[PBEsol on HSE06 geometries] α-gallium(III) nitride, N-on-Ga antisite, q = +1, S = 1/2, approximately C_3v symmetry: N↑ − N↓ summed over all Ga atoms = 0.10 electrons, N↑ − N↓ summed over all N atoms = 0.90 electrons